Computed values

compound & symmetry & case & functional & remark & formation energy [eV per atom] & experiment \\
\hline
SnSi4C5 & R3m & - & PBEsol & doubtful: it includes the strain energy of another functional's geometry & 0.08 & - \\
Cd2Zn3O5 & R3m & - & MACE-MPA-0 (machine-learned potential) & - & -1.36 & - \\
InAl2PAs2 & Imm2 & - & PET-OMAD-S (machine-learned potential) & - & -0.37 & - \\
Ga3AsSb2 & Cc & Cc ordering & PBE & doubtful: it includes the strain energy of another functional's geometry & -0.20 & - \\
GeHf5N8 & Pm & - & MACE-MPA-0 (machine-learned potential) & - & -1.33 & - \\
Cd3P2 & Ia-3 & - & r2SCAN & - & -0.14 & Cd3P2 (P42/nmc): formation enthalpy -24 kcal/mol \\
B3N2Sb & P-6m2 & - & LAK & doubtful: it includes the strain energy of another functional's geometry & 1.53 & - \\
In4Ga3As7 & R3m & R3m configuration, 29% heteroatomic pairs & PET-OMAD-S+D3(BJ) (machine-learned potential) & - & -0.16 & - \\